DFT results

r2SCAN predicts that PdCuGa$_5$ (C2/c, No. 15) has a quadrupole coupling size (Cu) of 10.0 MHz and a highest NQR line (Cu) of 5.13 MHz.